Calculated properties

compound; system; method; remark; result
β-Si3N4(0001) with 6.0 NH2/nm² and 6.0 NH/nm²; "band of the antisymmetric Si-O stretch of O bonded to C and Si (mixed with the skeletal bend at Si bonded to C, N and two O; one mode per cell) at the reacting site after the step N-H* + Si(nPr)(OMe)3 → N-Si(nPr)(OMe)2* + MeOH, cell area 1.5 nm²"; r2SCAN+rVV10; "such values missed their lab check in r2SCAN+rVV10; the product may have lower forms"; harmonic frequency 825 cm⁻¹
clean Si(001)-(2×1) surface; band of the antisymmetric Sn-H stretch of SnH2 bonded to Ge (one mode per cell) at the reacting site after the step SnH4(g) → SnH3* + H* (at neighbouring atoms of two dimers in one row (bare Si and bare Ge)), cell area 2.4 nm²; DFT-PBEsol; the product may have lower forms; harmonic frequency 1846 cm⁻¹
hydroxylated α-cristobalite SiO2(101) (single silanols, 4.9 OH/nm²); "band of the rock of CH2 bonded to C and O (the highest in wavenumber of 3 such; one mode per cell) at the reacting site after the step O-HfCl3* + glycol → O-HfCl2(OCH2CH2OH)* + HCl (earlier: HfCl4 binds at O-H and loses Cl as HCl), cell area 1.6 nm²"; DFT-PBEsol; "such values missed their lab check in r2SCAN+rVV10; another conformer than in r2SCAN+rVV10; the product may have lower forms"; harmonic frequency 1093 cm⁻¹
aminated monoclinic HfO2(001), with 3.8 bridging NH2 and 3.8 bridging OH per nm²; band of the antisymmetric N-H stretch of weakly hydrogen-bonded NH2 bonded to two Hf (one mode per cell) at the reacting site after the step N-H* + MoO2Cl2 → N-MoO2Cl* + HCl, 1.1 nm² cell; r2SCAN+rVV10; "such values missed their lab check in r2SCAN+rVV10; the product may have lower forms"; "harmonic frequency 3522 cm⁻¹; vibrational wavenumber in the harmonic approximation with hydrogen exchanged for deuterium 2589 cm⁻¹"
Ru(0001), with a quarter layer of O in hcp hollows (2×2); band of the umbrella of CH3 bonded to C (one mode per cell) at the reacting site after the step Pt(MeCp)Me3 → Pt(MeCp)Me2* + Me*, 1.0 nm² cell; r2SCAN+rVV10; "such values missed their lab check in r2SCAN+rVV10; the product may have lower forms"; harmonic frequency 1395 cm⁻¹
amorphous InGaZnO4 with 6.9 OH per nm²; "band of the bend of OH bonded to Ga (the higher in wavenumber of 2 such; one mode per cell) at the reacting site before the step O-H* + TiCl4 → O-TiCl3* + HCl, 1.2 nm² cell"; DFT-PBEsol; "such values missed their lab check in r2SCAN+rVV10; one small patch, and a learned potential made the glass"; harmonic frequency 1018 cm⁻¹
InP (indium phosphide); Si_In-O_P associate, charge 0, Cs symmetry, local vibrational mode: the highest of 8, mainly a stretch of Si-O; HSE06 at r2SCAN's lattice; -; ω_harm (64-site cell, 1 k-point) 898 cm⁻¹
bare C-type In2O3(111); "band of the In-O stretch of O bonded to Hf and three In (mixed with the In-O stretch of O bonded to Hf and two In; symmetric Hf-Cl stretch of Cl bonded to Hf; one mode per cell) at the reacting site after the step HfCl4 → HfCl3* + Cl*, cell area 1.8 nm²"; r2SCAN+rVV10; "such values missed their lab check in r2SCAN+rVV10; the product may have lower forms; less sure, as it couples to atoms that were held"; harmonic frequency 373 cm⁻¹